First-principles data

- alpha-quartz SiO2, substitutional tin on the silicon site paired with substitutional tin on the silicon site, charge -1, spin 1/2, about C1 symmetry, nucleus: Sn with 4 O at 1.94 to 2.03 Å, part of the defect, 2.03 Å from the atom with the most spin: hybrid DFT (HSE06) (remark: a lower, rearranged state exists; the isotropic part lacks core polarization) isotropic ¹¹⁹Sn hyperfine coupling constant A_iso -4786 MHz, ¹¹⁹Sn dipolar hyperfine coupling T (A∥ = a_iso + 2T) -113 MHz